Simulation summary

At the r2SCAN level, LaMgN3 (space group No. 2) shows an elastic modulus c11 of 159 GPa, an elastic modulus c12 of 48.2 GPa, an elastic modulus c13 of 47.3 GPa, an elastic modulus c22 of 157 GPa, an elastic modulus c23 of 32.0 GPa and an elastic modulus c33 of 210 GPa.
According to r2SCAN+rVV10, C7H13CoN6 (space group P21/m) has an elastic modulus c11 of 41.4 GPa, an elastic modulus c12 of 11.6 GPa, an elastic modulus c13 of 17.1 GPa, an elastic modulus c22 of 22.9 GPa, an elastic modulus c23 of 4.3 GPa and an elastic modulus c33 of 30.7 GPa.
According to r2SCAN, ScHfN (space group No. 156) has an elastic modulus c11 of 308 GPa, an elastic modulus c12 of 57.8 GPa, an elastic modulus c13 of 61.2 GPa, an elastic modulus c33 of 272 GPa, an elastic modulus c44 of 37.7 GPa and an elastic modulus c14 of 22.1 GPa.
According to r2SCAN, Y4AgSeS2 (space group P2/m) has an elastic modulus c44 of 57.2 GPa, an elastic modulus c55 of 53.9 GPa, an elastic modulus c66 of 41.5 GPa, an elastic modulus c15 of -22.0 GPa, an elastic modulus c25 of 27.5 GPa and an elastic modulus c35 of -3.1 GPa.